{"formula": "monoclinic Sr₅P₈", "sg": "C2/m", "case": "at 300 K", "xc": "r2SCAN+rVV10", "ω at 50% κ_ph accumulation [cm-1]": 59, "ω at 90% κ_ph accumulation [cm-1]": 122}
{"formula": "rhombohedral CoGa(BO₃)₂", "sg": "R3̄", "case": "at 600 K", "xc": "r2SCAN+U", "ω at 50% κ_ph accumulation [cm-1]": 124, "ω at 90% κ_ph accumulation [cm-1]": 312}
{"formula": "Bi2Ge3O9", "sg": "P63/m", "case": "at 300 K", "xc": "r2SCAN meta-GGA", "ω at 50% κ_ph accumulation [cm-1]": 36, "ω at 90% κ_ph accumulation [cm-1]": 259}
{"formula": "half-Heusler TaFeSb", "case": "at 300 K", "xc": "r2SCAN meta-GGA", "ω at 50% κ_ph accumulation [cm-1]": 94, "ω at 90% κ_ph accumulation [cm-1]": 168}